DFT results

| Formula | Space group | Case | Method | Remark | γ<sub>surf</sub> [J m-2] |
|---|---|---|---|---|---|
| tetragonal Ni<sub>2</sub>ZrGe<sub>2</sub> | I4/mmm, #139 | (1 0 0) face, 3.8 Å thick layer | PET-OMat-S (machine-learned potential) | - | 1.5 |
| orthorhombic LaAu<sub>2</sub> | Imma, #74 | (1 1 0) face, 9.8 Å thick layer | PET-OMAD-S (machine-learned potential) | - | 1.0 |
| hexagonal MgYRh | P-62m, #189 | (10-10) face, 12.5 Å thick layer | HSE06 | doubtful: it includes the strain energy of another functional's geometry | 1.2 |
| orthorhombic BaO<sub>3</sub> | Aea2, #41 | (0 1 0) face, 14.3 Å thick layer | r2SCAN+D3(BJ) | - | 0.5 |
| rhombohedral SrCuBi | R3m, #160 | (11-20) face, 6.9 Å thick layer | PET-OMat-S (machine-learned potential) | - | 0.6 |
| orthorhombic WCrB | Immm, #71 | (1 0 0) face, 9.1 Å thick layer | HISS | doubtful: it includes the strain energy of another functional's geometry | 4.5 |
| Mg4ZrAg5 | P4/mmm | (110) surface, 8.9 Å film | PBEsol | - | 1.1 |
| trigonal ordered LiNbSe<sub>1.5</sub>S<sub>0.5</sub> | P3m1, #156 | (11-20) face, 5.2 Å thick layer | HISS | doubtful: it includes the strain energy of another functional's geometry | 1.1 |
| tetragonal Pt<sub>4</sub>Cu | I4/m, #87 | (1 1 0) face, 4.3 Å thick layer | HSE06 | doubtful: it includes the strain energy of another functional's geometry | 2.3 |
| rhombohedral Ti<sub>4</sub>Ru | R-3m, #166 | (10-10) face, 7.7 Å thick layer | HSE06 | doubtful: it includes the strain energy of another functional's geometry | 2.5 |
| tetragonal BaZnTiSe<sub>4</sub> | P4/nbm, #125 | (1 0 0) face, 8.1 Å thick layer | HISS | doubtful: it includes the strain energy of another functional's geometry | 0.2 |
| trigonal In<sub>2</sub>AlAs<sub>3</sub> | P-3m1, #164 | (10-10) face, 6.8 Å thick layer | HSE06 | doubtful: it includes the strain energy of another functional's geometry | 0.3 |
| terbium iridium germanide TbIr2Ge2 | No. 129 | (100) surface, 8.3 Å film | PET-OMat-S (machine-learned potential) | - | 1.3 |
| cubic AgAt | F-43m, #216 | (1 1 0) face, 11.7 Å thick layer | r2SCAN | - | 0.1 |
| monoclinic Mg<sub>2</sub>YGa<sub>4</sub> | C2/c, #15 | (0 0 1) face, 5.7 Å thick layer | PET-OMat-S (machine-learned potential) | - | 0.8 |
| orthorhombic Sr<sub>3</sub>Mg<sub>2</sub>Au<sub>3</sub>Sn | Amm2, #38 | (0 1 0) face, 20.2 Å thick layer | HSE12s | doubtful: it includes the strain energy of another functional's geometry | 0.8 |
| tetragonal NiFe | I4<sub>1</sub>/amd, #141 | (0 0 1) face, 12.4 Å thick layer | HSE12s | doubtful: it includes the strain energy of another functional's geometry | 0.9 |
| TaTi2Si3 | P2/m | (100) surface, 5.6 Å film | TM | doubtful: it includes the strain energy of another functional's geometry | 2.1 |
| Hf3TaFe4 | P4/mmm | (110) surface, 10.9 Å film | PBEsol | - | 2.4 |
| orthorhombic ordered Mg<sub>0.2</sub>Hg<sub>0.8</sub>Se<sub>0.2</sub>Te<sub>0.8</sub> | Imm2, #44 | (1 0 0) face, 9.1 Å thick layer | AM05 | - | 0.2 |
| tetragonal ordered Sr<sub>1.5</sub>Ca<sub>0.5</sub>Zn | P4/mmm, #123 | (1 1 0) face, 10.9 Å thick layer | PBEsol | - | 0.5 |
| tetragonal Ti<sub>4</sub>TaAl<sub>5</sub> | P4/mmm, #123 | (1 0 1) face, 8.3 Å thick layer | r2SCAN+SOC | doubtful: it includes the strain energy of another functional's geometry | 2.2 |
| hexagonal MgV<sub>4</sub>GaC<sub>2</sub> | P-6m2, #187 | (11-20) face, 7.3 Å thick layer | PET-OMAD-S (machine-learned potential) | - | 2.7 |
| Rb2PdI6 | Fm-3m | (111) surface, 6.4 Å film | MACE-MPA-0 (machine-learned potential) | - | 0.0 |
| CaPtGe | P21/c | (001) surface, 13.9 Å film | optB86b-vdW | doubtful: it includes the strain energy of another functional's geometry | 1.4 |
| monoclinic NiCu<sub>4</sub>Al<sub>2</sub> | Cm, #8 | (0 1 0) face, 3.6 Å thick layer | EAM (force field) | - | 1.5 |
| tetragonal Co<sub>3</sub>Pd | I4/mmm, #139 | (1 0 0) face, 3.6 Å thick layer | r2SCAN+rVV10 | - | 2.4 |
| cubic PdNiSb | F-43m, #216 | (1 1 0) face, 10.4 Å thick layer | r2SCAN+rVV10 | - | 1.4 |
| rhombohedral Ba<sub>2</sub>NiGe | R3m, #160 | (11-20) face, 8.5 Å thick layer | r2SCAN | - | 0.5 |
| monoclinic Fe<sub>3</sub>Pt<sub>2</sub>Pd | P2/m, #10 | (0 0 1) face, 19.6 Å thick layer | PBEsol | - | 2.0 |
| tetragonal Ra<sub>2</sub>GeO<sub>4</sub> | I4/mmm, #139 | (0 0 1) face, 20.0 Å thick layer | HSE06 | - | 0.2 |
| Ni4AgAl5 | P4/mmm | (110) surface, 6.1 Å film | r2SCAN | - | 1.6 |